r²SCAN with semicore states predicts that an O atom (bonded to 1 In, 1 Ga and 1 Zn at 1.83 to 2.07 Å) in amorphous InGaZnO4 with a low mass density of 5.24 g cm⁻³ (pristine structure from quench run 7) (remark: such values missed their lab check; a learned potential made the glass) has a quadrupole coupling C_Q of ¹⁷O of 5.80 MHz. LAK on r²SCAN geometries predicts that an O atom (of a hydroxyl; neighbours Zn at 2.01 Å (which has 4 O), Ga at 2.19 Å (5 O), In at 2.21 Å (6 O); H at 0.980 Å; 0.98 Å from the defect) at interstitial H (charge +1; as a hydroxyl; nearest metals Zn at 2.3 Å, In at 2.3 Å, Zn at 2.4 Å, Ga at 2.7 Å and Zn at 3.0 Å) in non-crystalline In–Ga–Zn oxide with [In]:[Ga]:[Zn] = 2:1:3 (remark: such values missed their lab check; a learned potential made the glass) has a quadrupole coupling C_Q of ¹⁷O of -5.32 MHz and a field-gradient asymmetry η of 0.39. HSE06 on r²SCAN geometries predicts that an O atom (bonded to 1 In and 2 Zn; 3.26 Å from the defect) at an O vacancy holding two H (charge +2; as one H on metal and a hydroxyl; the missing O was bonded to 1 In, 1 Ga and 2 Zn; nearest metals Zn at 1.8 Å, Zn at 2.0 Å, Ga at 2.2 Å, In at 2.9 Å and Zn at 3.3 Å) in non-crystalline In–Ga–Zn oxide with [In]:[Ga]:[Zn] = 2:1:2 (remark: such values missed their lab check; a learned potential made the glass) has a quadrupole coupling C_Q of ¹⁷O of 4.34 MHz. r2SCAN gives an O atom (bonded to 1 In and 3 Zn at 2.00 to 2.20 Å) in amorphous In-Zn mixed oxide with a molar In-to-Zn ratio of 2:1 (pristine structure from quench run 2) (remark: such values missed their lab check; a learned potential made the glass) a quadrupole coupling C_Q of ¹⁷O of -2.84 MHz and a field-gradient asymmetry η of 0.17. r2SCAN predicts that an O atom (bonded to 2 In and 1 Ga; 2.46 Å from the defect) at an O vacancy holding two H (charge 0; as two H on metals; the missing O was bonded to 4 In; nearest metals In at 1.9 Å, In at 2.2 Å, In at 2.4 Å, In at 2.4 Å and Ga at 3.4 Å) in amorphous In-Ga-Zn oxide (In:Ga:Zn = 3:1:2) (remark: such values missed their lab check; a learned potential made the glass) has a quadrupole coupling C_Q of ¹⁷O of 4.14 MHz and a field-gradient asymmetry η of 0.35. LAK on r²SCAN geometries gives an O atom (neighbours Ga at 1.82 Å (which has 4 O), Ga at 1.86 Å (4 O), Ga at 2.26 Å (6 O); 3.68 Å from the defect) at an O vacancy holding one H (charge +1; as H on metal; the missing O was bonded to 1 In and 2 Zn; nearest metals Zn at 1.8 Å, In at 2.0 Å, Zn at 2.8 Å, Zn at 2.9 Å and Zn at 3.0 Å) in amorphous In-Ga-Zn oxide (In:Ga:Zn = 1:1:2) (remark: such values missed their lab check; a learned potential made the glass) a quadrupole coupling C_Q of ¹⁷O of 5.07 MHz and a field-gradient asymmetry η of 0.55. HSE06 on r²SCAN geometries gives an O atom (bonded to 3 Ga at 1.85 to 1.99 Å) (the lower in coupling of 2 such) in amorphous Ga2O3 (defect-free, quenched sample 3) (remark: such values missed their lab check; a learned potential made the glass; the sign means little, as η is near 1) a quadrupole coupling C_Q of ¹⁷O of -5.02 MHz. LAK on r²SCAN geometries gives an O atom (bonded to 1 In, 1 Ga and 1 Zn; 2.84 Å from the defect) at an O vacancy holding two H (charge 0; as two H on metals; the missing O was bonded to 2 In and 1 Zn; nearest metals In at 2.0 Å, Zn at 2.3 Å, In at 2.4 Å, Ga at 2.8 Å and Ga at 3.4 Å) in non-crystalline In–Ga–Zn oxide with [In]:[Ga]:[Zn] = 3:2:1 (remark: such values missed their lab check; a learned potential made the glass) a quadrupole coupling C_Q of ¹⁷O of 4.02 MHz. LAK on r²SCAN geometries predicts that an O atom (bonded to 4 In; 3.50 Å from the defect) at interstitial H (charge -1; as H on metal; nearest metals In at 1.9 Å, In at 2.0 Å, In at 2.2 Å, In at 3.2 Å and Zn at 3.3 Å) in amorphous In-Zn mixed oxide with a molar In-to-Zn ratio of 5:1 (remark: such values missed their lab check; a learned potential made the glass; usually not the lowest form at this charge) has a quadrupole coupling C_Q of ¹⁷O of -1.43 MHz. LAK on r²SCAN geometries gives an O atom (of a hydroxyl; neighbours Zn at 2.05 Å (which has 4 O), In at 2.16 Å (6 O), In at 2.16 Å (6 O); H at 1.015 Å; 1.01 Å from the defect) at interstitial H (charge +1; as a hydroxyl; nearest metals Zn at 2.2 Å, Zn at 2.3 Å, In at 2.7 Å, In at 2.7 Å and In at 2.8 Å) in non-crystalline In–Ga–Zn oxide with [In]:[Ga]:[Zn] = 4:1:1 (remark: such values missed their lab check; a learned potential made the glass; includes a lasting rearrangement of the glass) a quadrupole coupling C_Q of ¹⁷O of -4.08 MHz and a field-gradient asymmetry η of 0.24. r²SCAN with semicore states gives an O atom (bonded to 2 Ga and 1 Zn at 1.82 to 2.13 Å) in non-crystalline In–Ga–Zn oxide with [In]:[Ga]:[Zn] = 1:3:2 (pristine structure from quench run 1) (remark: such values missed their lab check; a learned potential made the glass) a quadrupole coupling C_Q of ¹⁷O of 4.85 MHz. LAK on r²SCAN geometries gives an O atom (bonded to 4 Zn; 2.95 Å from the defect) at interstitial H (charge -1; as H on metal; nearest metals Zn at 1.7 Å, Zn at 2.0 Å, Zn at 2.2 Å, Zn at 3.0 Å and Ga at 3.2 Å) in amorphous Ga-Zn mixed oxide with a molar Ga-to-Zn ratio of 1:5 (remark: such values missed their lab check; a learned potential made the glass; usually not the lowest form at this charge) a quadrupole coupling C_Q of ¹⁷O of 2.22 MHz. r2SCAN predicts that an O atom (bonded to 2 In and 1 Ga; to 3 In and 1 Ga without the defect; 2.38 Å from the defect) at interstitial H (charge -1; as a hydroxyl; nearest metals Ga at 2.4 Å, Ga at 2.5 Å, In at 2.7 Å, Ga at 2.8 Å and In at 3.0 Å) in amorphous In-Ga mixed oxide with a molar In-to-Ga ratio of 3:1 (remark: such values missed their lab check; a learned potential made the glass; it may ionize in a larger cell; metals trap two of the electrons, and in HSE06 such forms are almost never as stable as charge +1; includes a lasting rearrangement of the glass; the sign means little, as η is near 1) has a quadrupole coupling C_Q of ¹⁷O of 2.86 MHz and a field-gradient asymmetry η of 0.97. LAK on r²SCAN geometries predicts that an O atom (bonded to 4 Zn; 2.89 Å from the defect) at interstitial H (charge -1; as a hydroxyl; nearest metals Zn at 2.3 Å, Zn at 2.5 Å, Zn at 2.6 Å, In at 2.7 Å and Zn at 3.0 Å) in amorphous In-Zn mixed oxide with a molar In-to-Zn ratio of 1:3 (remark: such values missed their lab check; a learned potential made the glass; it may ionize in a larger cell; metals trap two of the electrons, and in HSE06 such forms are almost never as stable as charge +1) has a quadrupole coupling C_Q of ¹⁷O of 2.39 MHz. r2SCAN predicts that an O atom (bonded to 1 In and 3 Zn at 1.97 to 2.12 Å) in non-crystalline In–Ga–Zn oxide with [In]:[Ga]:[Zn] = 1:1:4 (pristine structure from quench run 3) (remark: such values missed their lab check; a learned potential made the glass) has a quadrupole coupling C_Q of ¹⁷O of 2.16 MHz and a field-gradient asymmetry η of 0.81. LAK on r²SCAN geometries predicts that an O atom (bonded to 3 In; 3.11 Å from the defect) at interstitial H (charge +1; as a hydroxyl; nearest metals In at 2.7 Å, In at 2.8 Å, In at 3.1 Å, In at 3.2 Å and In at 3.2 Å) in am-In2O3 (remark: such values missed their lab check; a learned potential made the glass; includes a lasting rearrangement of the glass) has a quadrupole coupling C_Q of ¹⁷O of 3.97 MHz.